| crystal | symmetry | system | theory | remark | result |
|---|---|---|---|---|---|
| Ga2Co3(110) | P4/mmm, No. 123 | t_film = 7.9 Å | HSE03 | doubtful: the cells may be in different spin or electronic states, so their differences needn't come from the stated change | density of electronic states g(E) within roughly 0.2 eV on either side of the Fermi level 0.248 states/eV per atom; degree of spin polarisation around E_F -1.93 %; largest single-site spin moment (m_max) 2.211 μ_B |
| YCaO2Cl(010) | C2/m, No. 12 | t_film = 7.9 Å | DFT-r2SCAN | - | ionization energy 5.40 eV |
| HgPbSnO2Cl2 | Cm, No. 8 | - | revTPSS | - | hole effective mass (harmonic mean over directions) 1.200 m0 |
| Ag2AuS2(101) | I4/mmm, No. 139 | t_film = 10.8 Å | r²SCAN+SOC | - | work function φ 5.58 eV |